compound; space group; case; theory; remark; result
Y2MnIrPb2; P-4m2; on the lattice of Y2MnCoPb2; DFT (PBEsol); -; "density of states at the Fermi energy 1.068 states/eV per atom; spin polarization near E_F 18.55 %; maximum local spin moment 3.342 μB"
NaEuZn2; P4/mmm; -; DFT (PBEsol); not the ground state; "density of states at the Fermi energy 0.862 states/eV per atom; maximum local spin moment 6.762 μB"
InZnCuSb2; Pmmm, No. 47; under 1.5 GPa; DFT-LDA; doubtful; density of states at the Fermi energy 0.439 states/eV per atom
VTa2C2; R-3m, No. 166; -; DFT (PBEsol); -; density of states at the Fermi energy 0.336 states/eV per atom
Hg5Ca; F-43m, No. 216; -; PBE+D4; doubtful; density of states at the Fermi energy 0.501 states/eV per atom
HfCoPdSi2; I-4m2; -; DFT (PBEsol); -; density of states at the Fermi energy 0.580 states/eV per atom
GaAlNSb; Pmm2; -; DFT (PBE); -; "density of states at the Fermi energy 0.339 states/eV per atom; mean magnitude of the group velocity on the Fermi surface 7.617 10⁵ m/s"
NiCoWMn; Fmmm, No. 69; +1.5% (001) biaxial strain; vdW-DF-cx; -; density of states at the Fermi energy 1.284 states/eV per atom